DFT results

Task: estimate the r²SCAN+rVV10//rev-vdW-DF2 result for RhCl(CO)₂ adsorbed on Cl-precovered Rh(211) with 5.6 Cl atoms per nm² (1.07 nm² cell) (remark: the same calculation in rev-vdW-DF2 missed its lab check on clean surfaces; the layer rearranges into a higher form than its reference, and a lower one may exist; the slab's lower magnetic state isn't used).
Answer: adsorption energy (negative if bound) -3.68 eV

Task: estimate the optB88-vdW//rev-vdW-DF2 result for Co(CO)4 adsorbed on Co/Si-terminated CoSi(100) precovered with 5.1 CH3 per nm² (1.17 nm² cell) (remark: the same calculation in rev-vdW-DF2 missed its lab check on clean surfaces; a pose with a barely broken bond is lower; an adsorbed state may be short-lived; it may split as it lands).
Answer: adsorption energy (negative if bound) -2.46 eV

Q: What does RPBE//rev-vdW-DF2 give for AlH(CH₃)₂ adsorbed on the CH₃-precovered Al-terminated Al₃Ta(110) surface (8.6 CH₃/nm²) (1.4 nm² cell) (remark: the same calculation in rev-vdW-DF2 missed its lab check on clean surfaces; an adsorbed state may be short-lived; the layer has a lower arrangement that the search missed)?
A: The adsorption energy (negative if bound) is 0.03 eV.

Task: estimate the r²SCAN+rVV10//rev-vdW-DF2 result for HCHO adsorbed at Ru(0001) with 3.1 nm⁻² of pre-adsorbed Me-amd (1.59 nm² cell, Me-amd: N,N'-dimethylacetamidinate) (remark: the same calculation in rev-vdW-DF2 missed its lab check on clean surfaces).
Answer: adsorption energy (negative if bound) -1.44 eV

Task: estimate the r²SCAN+rVV10 result for CH₂F₂/m-HfO₂(-111) (clean surface) (coverage 0.76 per nm², intact) (remark: not checked against measurements).
Answer: adsorption energy (negative if bound) -0.88 eV

Task: estimate the optB88-vdW//rev-vdW-DF2 result for Cl(ads) on CoAl(110) with Al/Co termination and 6.6 H(ads) per nm² already present (0.91 nm² cell) (remark: the same calculation in rev-vdW-DF2 missed its lab check on clean surfaces).
Answer: adsorption energy (negative if bound) -3.57 eV and change in adsorption energy from the clean surface (positive if weaker) 0.18 eV

Q: What does r²SCAN+rVV10 give for SiF₄/Ta(110), clean surface (coverage 0.81 per nm², intact) (remark: this method missed its lab check; at best metastable, as a reacted form is lower in r2SCAN+rVV10)?
A: The adsorption energy (negative if bound) is -0.98 eV.

Q: What does rev-vdW-DF2//r²SCAN+rVV10 give for adsorbed O₂ on a hydroxylated α-Al₂O₃(1-102) slab with 4.1 terminal OH and 4.1 bridging OH per square nanometre (coverage 0.82 per nm², intact) (remark: not checked against measurements)?
A: The adsorption energy (negative if bound) is -0.15 eV.